Q: What does PBEsol give for ordered Ba0.5Sr0.5Hf0.5Zr0.5O3 (R-3m, No. 166) (2/2 superlattice) (remark: doubtful)?
A: The hole mass (harmonic mean over directions) is 1.192 m_e.